With LDA, we obtain for the point defect Sn_S^× (next to 1 Sn and 2 Zr) in SnZr2MoS8 in C2/m (24-atom simulation cell, with respect to the elemental phases) (remark: doubtful: it includes the strain energy of another functional's geometry) a formation enthalpy of 1.0 eV.

With SevenNet-l3i5 (machine-learned potential), we obtain for a neutral Ni vacancy (12-fold site) in MgNi3 in P-4m2 (24-atom cell, Mg-rich) a formation enthalpy of 1.0 eV.

With r2SCAN, we obtain for the point defect Zr_La^× (14-fold site) in La2Zr2GeO9 in C2/m (28-atom simulation cell, with respect to the elemental phases) a formation enthalpy of 3.4 eV.

Calculations on the point defect Va_Au^× (next to 8 Au, 2 Hf and 4 Zr) in HfZrAu2 in P4mm (32-atom simulation cell, with respect to the elemental phases) with vdW-DF3-opt2 (remark: doubtful: it includes the strain energy of another functional's geometry) yield a formation enthalpy of 2.2 eV.

Calculations on a neutral O interstitial in Zr2Co2Al in P4/mbm (30-atom cell, from the pure elements) with PBEsol yield a formation enthalpy of -3.1 eV.

Calculations on the point defect Va_W^× (4-fold site) in W3RhB3 in Cmcm (42-atom simulation cell, with respect to the elemental phases) with r2SCAN+SOC (remark: doubtful: it includes the strain energy of another functional's geometry) yield a formation enthalpy of 2.0 eV.

With SevenNet-0 (machine-learned potential), we obtain for a neutral Au-on-Y antisite in LaYAuZn in P4mm (32-atom cell, from the pure elements) a formation enthalpy of 0.1 eV.

Calculations on the point defect Va_Se^× (next to 2 Cd and 2 Zn) in MgCdZn2Se4 in Pmm2 (32-atom simulation cell, with respect to the elemental phases) with r2SCAN yield a formation enthalpy of 3.2 eV.

With HSE06, we obtain for the point defect Va_As^× in Rb2KAs in P6_3/mmc (32-atom simulation cell, with respect to the elemental phases) (remark: doubtful: it includes the strain energy of another functional's geometry) a formation enthalpy of 2.6 eV.

Calculations on a neutral La-on-Ba antisite (8-fold site) in Ba3LaAu4 in P4/mmm (32-atom cell, from the pure elements) with r2SCAN+SOC yield a formation enthalpy of -0.1 eV.

Calculations on a neutral Sb-on-Pb antisite (next to 3 Sb) in K2Pb2AsSb in P3m1 (24-atom cell, from the pure elements) with MACE-MPA-0 (machine-learned potential) yield a formation enthalpy of 0.1 eV.

With vdW-DF2, we obtain for the point defect H_i^× in Ga5AlSn in P4/mmm (28-atom simulation cell, with respect to the elemental phases) (remark: doubtful: it includes the strain energy of another functional's geometry) a formation enthalpy of 1.6 eV.